The (0001) face of C40 tantalum disilicide (6.6 Å thick film) was studied in GGA-PBE, where its work function equals 4.20 eV. Experiment gives TaSi2 (P6222) a work function of 4.71 eV (298 K).

The (110) face of zinc-blende iron mononitride [F-43m] (10.3 Å thick film) was studied in r2SCAN meta-GGA (remark: doubtful: this method may have relaxed the cell to another structure than the given one), where its work function equals 4.90 eV.

The (001) face of FeSi-type ruthenium monosilicide [P213] (4.7 Å thick film) was studied in RPBE, where its work function equals 4.47 eV.

The (111) face of L12 PtNi3 (6.3 Å thick film) was studied in GGA-PBE, where its work function equals 5.15 eV.